Computed values

formula & method & remark & result \\
\hline
Mg0.25Zn0.75O/ZnO on In0.3125Ga0.6875N(0001) & HSE06+SOC & this method failed a lab check: barrier for holes & VBO (Mg0.25Zn0.75O − ZnO) -0.203 eV \\
Ge–Mg0.8125Cd0.1875S heterointerface, (110) orientation, at the in-plane lattice constant of Ge & HSE06+SOC & - & VBO (Ge − Mg0.8125Cd0.1875S) 2.874 eV; computed band gap Eg of Ge 0.716 eV; computed band gap Eg of Mg0.8125Cd0.1875S 3.899 eV \\
Al0.0625Ga0.9375As0.5P0.0625Sb0.4375–MgSe0.9375S0.0625 heterointerface, (110) orientation, at the in-plane lattice constant of InP & HSE06+SOC & - & VBO (Al0.0625Ga0.9375As0.5P0.0625Sb0.4375 − MgSe0.9375S0.0625) 2.376 eV; computed band gap Eg of Al0.0625Ga0.9375As0.5P0.0625Sb0.4375 0.743 eV; computed band gap Eg of MgSe0.9375S0.0625 3.556 eV \\
SrSnO3/SrZr0.5Sn0.5O3 on SrSnO3(001) & a dielectric-dependent hybrid+SOC & - & VBO (SrSnO3 − SrZr0.5Sn0.5O3) 0.054 eV; computed band gap Eg of SrSnO3 4.281 eV; computed band gap Eg of SrZr0.5Sn0.5O3 6.819 eV \\
LaScO3/KTa0.25Sb0.75O3 on KSbO3(001) & a dielectric-dependent hybrid+SOC & - & VBO (LaScO3 − KTa0.25Sb0.75O3) 0.777 eV; computed band gap Eg of LaScO3 6.208 eV; computed band gap Eg of KTa0.25Sb0.75O3 3.186 eV \\
β-Al0.25In0.25Ga1.5O3–β-Ga1.75Al0.25O3 heterointerface, (001) orientation, at the in-plane lattice constant of β-Ga1.75Al0.25O3 & a dielectric-dependent hybrid+SOC & this method failed a lab check: barrier for holes & VBO (β-Al0.25In0.25Ga1.5O3 − β-Ga1.75Al0.25O3) -0.001 eV \\
In0.1875Al0.375Ga0.4375N–GaN heterointerface, (0001) orientation, at the in-plane lattice constant of GaN & HSE06+SOC & this method failed a lab check: barrier for holes & VBO (In0.1875Al0.375Ga0.4375N − GaN) -0.075 eV \\
BaTiO3–CaTiO3 heterointerface, (001) orientation, at the in-plane lattice constant of AgTa0.25Nb0.75O3 & a dielectric-dependent hybrid+SOC & - & VBO (BaTiO3 − CaTiO3) 0.190 eV; computed band gap Eg of BaTiO3 3.197 eV; computed band gap Eg of CaTiO3 3.791 eV \\
ZnSe0.875Te0.125/AlP0.875Sb0.125 on Ge(110) & HSE06+SOC & - & VBO (ZnSe0.875Te0.125 − AlP0.875Sb0.125) -0.268 eV; computed band gap Eg of ZnSe0.875Te0.125 2.082 eV; computed band gap Eg of AlP0.875Sb0.125 1.684 eV \\
KTaO3–CaSnO3 heterointerface, (001) orientation, at the in-plane lattice constant of KTaO3 & a dielectric-dependent hybrid+SOC & - & VBO (KTaO3 − CaSnO3) 0.617 eV; computed band gap Eg of KTaO3 3.775 eV; computed band gap Eg of CaSnO3 4.827 eV \\
Ga0.9375In0.0625N–Ga0.4375Al0.5625N heterointerface, (0001) orientation, at the in-plane lattice constant of GaN & HSE06+SOC & this method failed a lab check: barrier for holes & VBO (Ga0.9375In0.0625N − Ga0.4375Al0.5625N) 0.429 eV \\
Ga0.6875Al0.3125N–GaN heterointerface, (0001) orientation, at the in-plane lattice constant of GaN & HSE06+SOC & this method failed a lab check: barrier for holes & VBO (Ga0.6875Al0.3125N − GaN) -0.239 eV \\